First-principles data

* CdScInO4 (Imma): MACE-MPA-0+D3(BJ) (machine-learned potential) E_form -2.3 eV atom⁻¹
* HfPd5Al (P4/mmm): rSCAN (remark: doubtful: it includes the strain energy of another functional's geometry) E_form -0.8 eV atom⁻¹
* WZr2S2Se4 (P3m1): revTPSS (remark: doubtful: it includes the strain energy of another functional's geometry) E_form -1.0 eV atom⁻¹
* AuCuCs2O4 (Amm2): r²SCAN+rVV10 (remark: doubtful: it includes the strain energy of another functional's geometry) E_form -1.0 eV atom⁻¹
* rhombohedral aluminum fluoride: DFT-LDA (remark: doubtful: it includes the strain energy of another functional's geometry) E_form -3.8 eV atom⁻¹ [expt.: formation enthalpy -1504 kJ/mol (298 K)]
* GaZn2Rh (P4/mmm): SCAN (remark: doubtful: it includes the strain energy of another functional's geometry) E_form -0.3 eV atom⁻¹
* Cu2GeSe2Te (Imm2): optB88-vdW (remark: doubtful: it includes the strain energy of another functional's geometry) E_form -0.2 eV atom⁻¹
* GaInAl2Te2SeS (Cm): PET-OMat-S+D3(BJ) (machine-learned potential) E_form -0.5 eV atom⁻¹